Simulation summary

## Bi4Pt3Rh3Sn2 (#164)
r²SCAN+rVV10 results
crystal density: 13.02 g/cc
formation energy with respect to competing phases: 33 meV/atom
cohesive energy: 4.73 eV atom⁻¹
D(EF): 0.48 per eV per atom

## half-Heusler CoHfSb
r²SCAN+rVV10 results
crystal density: 11.00 g/cc
formation energy with respect to competing phases: -251 meV/atom
cohesive energy: 5.53 eV atom⁻¹

## Mg2AlB5 (R-3m)
r2SCAN results
crystal density: 2.76 g/cc
formation energy with respect to competing phases: 9 meV/atom
cohesive energy: 4.90 eV atom⁻¹
D(EF): 0.20 per eV per atom

## MnNb (#221)
r2SCAN results
crystal density: 8.64 g/cc
formation energy with respect to competing phases: 51 meV/atom
cohesive energy: 4.79 eV atom⁻¹
D(EF): 0.30 per eV per atom

## Er6PtI10 (P-1)
r²SCAN+rVV10 results
crystal density: 6.68 g/cc
formation energy with respect to competing phases: -18 meV/atom

## Sb9Te4 (#166)
r²SCAN+D4 results
crystal density: 6.53 g/cc
formation energy with respect to competing phases: 47 meV/atom
D(EF): 0.34 per eV per atom

## Pd3Te2 (#155)
PBEsol results
crystal density: 9.18 g/cc
formation energy with respect to competing phases: -33 meV/atom
D(EF): 0.33 per eV per atom
experiment: Pd3Te2 (Rh3Te2 type, Cmcm): density = 9.87 g/cm³ (X-ray density, X-ray diffraction)

## AsTa (#109)
r2SCAN results
crystal density: 12.25 g/cc
cohesive energy: 6.05 eV atom⁻¹
D(EF): 0.045 per eV per atom